PBEsol run on wurtzite-type ZnO with calcium substituted on 25% of the cation sites, (0001) film, 0% biaxial strain, one Zn36Ca12O48 SQS, single-domain (remark: not checked against measurements) finished: elastic constant C11 = 168 GPa, elastic constant C12 = 109 GPa, elastic constant C13 = 97 GPa, elastic constant C33 = 134 GPa, elastic constant C44 = 33 GPa
LDA run on wurtzite-type AlN with gallium substituted on 83.3% of the cation sites, zero stress, one Ga40Al8N48 special quasirandom structure (SQS), single-domain (remark: not checked against measurements) finished: elastic constant C11 = 370 GPa, elastic constant C12 = 139 GPa, elastic constant C13 = 102 GPa, elastic constant C33 = 408 GPa, elastic constant C44 = 98 GPa
r2SCAN run on wurtzite-type AlN with lanthanum substituted on 16.7% of the cation sites, (0001) film, -3% biaxial strain, one Al40La8N48 SQS, single-domain (remark: not checked against measurements) finished: elastic constant C11 = 316 GPa, elastic constant C12 = 165 GPa, elastic constant C13 = 111 GPa, elastic constant C33 = 350 GPa, elastic constant C44 = 71 GPa
PBEsol run on polar Pca2₁ HfO2 with cation-site fractions of 6.25% Al and 6.25% Nb, biaxially strained (-2%) (001) film, one Hf28Al2Nb2O64 special quasi-random supercell, monodomain state, direction 1 the long axis and direction 3 the polar axis, with P measured from fluorite (remark: not checked against measurements) finished: elastic constant C11 = 433 GPa, elastic constant C22 = 395 GPa, elastic constant C33 = 405 GPa, elastic constant C23 = 149 GPa, elastic constant C13 = 131 GPa, elastic constant C12 = 186 GPa
r2SCAN+rVV10 run on wz-GaN with Zr and compensating vacancies on 12.5% and 4.17% of the cation lattice sites, respectively, zero stress, one Ga40Zr6N48 special quasirandom structure (SQS), single-domain (remark: not checked against measurements) finished: elastic constant C11 = 301 GPa, elastic constant C12 = 133 GPa, elastic constant C13 = 102 GPa, elastic constant C33 = 282 GPa, elastic constant C44 = 82 GPa
r2SCAN run on Pca2₁ Hf0.5Zr0.5O2 with 6.25% Pb on cation sites, compensated by vacancies on 3.12% of O sites, no applied stress, random alloy modelled by one Hf15Zr15Pb2O62 SQS, single-domain, axis convention: 1 the longest axis, 3 parallel to P on the fluorite-referenced branch (remark: not checked against measurements) finished: elastic constant C11 = 330 GPa, elastic constant C22 = 343 GPa, elastic constant C33 = 345 GPa, elastic constant C23 = 112 GPa, elastic constant C13 = 93 GPa, elastic constant C12 = 118 GPa
LDA run on wurtzite AlN with 12.5% Zn and 12.5% Hf on the cation sublattice, zero stress, one Al36Zn6Hf6N48 special quasirandom structure (SQS), single-domain (remark: not checked against measurements) finished: elastic constant C11 = 337 GPa, elastic constant C12 = 151 GPa, elastic constant C13 = 129 GPa, elastic constant C33 = 261 GPa, elastic constant C44 = 97 GPa
r2SCAN+rVV10 run on Pca2₁ HfO2 with 6.25% Mg on cation sites, compensated by vacancies on 3.12% of O sites, no applied stress, random alloy modelled by one Hf30Mg2O62 SQS, single-domain, axis convention: 1 the longest axis, 3 parallel to P on the fluorite-referenced branch (remark: not checked against measurements) finished: elastic constant C11 = 376 GPa, elastic constant C22 = 393 GPa, elastic constant C33 = 405 GPa, elastic constant C23 = 133 GPa, elastic constant C13 = 114 GPa, elastic constant C12 = 147 GPa
HSE06 run on wurtzite-type GaN with dysprosium substituted on 16.7% of the cation sites, zero stress, one Ga40Dy8N48 special quasirandom structure (SQS), single-domain (remark: not checked against measurements) finished: elastic constant C11 = 292 GPa, elastic constant C12 = 130 GPa, elastic constant C13 = 111 GPa, elastic constant C33 = 287 GPa, elastic constant C44 = 80 GPa
HSE06 run on wurtzite AlN with Sr on 4.17% of the cation sites and Hf on 4.17% of the cation sites, stress-free, one quasi-random Al44Sr2Hf2N48 cell, single domain (remark: not checked against measurements) finished: elastic constant C11 = 356 GPa, elastic constant C12 = 139 GPa, elastic constant C13 = 115 GPa, elastic constant C33 = 326 GPa, elastic constant C44 = 108 GPa
r2SCAN run on Pca2₁ HfO2 with 6.25% Fe on cation sites, compensated by vacancies on 1.56% of O sites, no applied stress, random alloy modelled by one Hf30Fe2O63 SQS, single-domain, axis convention: 1 the longest axis, 3 parallel to P on the fluorite-referenced branch (remark: not checked against measurements) finished: elastic constant C11 = 324 GPa, elastic constant C22 = 385 GPa, elastic constant C33 = 391 GPa, elastic constant C23 = 120 GPa, elastic constant C13 = 87 GPa, elastic constant C12 = 116 GPa
r2SCAN run on wurtzite AlN with 25% Ca and 25% Zr on the cation sublattice, zero stress, one Al24Ca12Zr12N48 special quasirandom structure (SQS), single-domain (remark: not checked against measurements) finished: elastic constant C11 = 220 GPa, elastic constant C12 = 126 GPa, elastic constant C13 = 103 GPa, elastic constant C33 = 145 GPa, elastic constant C44 = 75 GPa
r2SCAN+rVV10 run on polar Pca2₁ ZrO2 with cation-site fractions of 12.5% Lu and 12.5% Nb, no applied stress, random alloy modelled by one Zr24Lu4Nb4O64 SQS, single-domain, axis convention: 1 the longest axis, 3 parallel to P on the fluorite-referenced branch (remark: not checked against measurements) finished: elastic constant C11 = 339 GPa, elastic constant C22 = 368 GPa, elastic constant C33 = 356 GPa, elastic constant C23 = 118 GPa, elastic constant C13 = 96 GPa, elastic constant C12 = 128 GPa
r2SCAN run on Pca2_1 Hf0.5Zr0.5O2:(La,Al) with 3.12% La and 3.12% Al on the cation sublattice and 1.56% charge-compensating V_O on the O sublattice, no applied stress, random alloy modelled by one Hf15Zr15LaAlO63 SQS, single-domain, axis convention: 1 the longest axis, 3 parallel to P on the fluorite-referenced branch (remark: not checked against measurements) finished: elastic constant C11 = 350 GPa, elastic constant C22 = 357 GPa, elastic constant C33 = 355 GPa, elastic constant C23 = 113 GPa, elastic constant C13 = 99 GPa, elastic constant C12 = 130 GPa
LDA run on Si-alloyed polar Pca2₁ HfO2 with Si on 6.25% of cation sites, biaxially strained (-3%) (001) film, one Hf30Si2O64 special quasi-random supercell, monodomain state, direction 1 the long axis and direction 3 the polar axis, with P measured from fluorite (remark: not checked against measurements) finished: elastic constant C11 = 490 GPa, elastic constant C22 = 395 GPa, elastic constant C33 = 400 GPa, elastic constant C23 = 170 GPa, elastic constant C13 = 156 GPa, elastic constant C12 = 227 GPa
LDA run on wurtzite GaN with substitutional Mg (8.33% of cations) and substitutional O (8.33% of anions), zero stress, one Ga44Mg4N44O4 special quasirandom structure (SQS), single-domain (remark: not checked against measurements) finished: elastic constant C11 = 341 GPa, elastic constant C12 = 135 GPa, elastic constant C13 = 101 GPa, elastic constant C33 = 371 GPa, elastic constant C44 = 88 GPa